DFT results

hybrid DFT (HSE06) gives PdRuSc2 in Fm-3m, No. 225 (on the lattice of Sc2RuNi) an average DOS within approximately ±0.2 eV of the Fermi level of 0.231 states/eV per atom and a Fermi velocity averaged over the Fermi surface of 6.956 10⁵ m/s.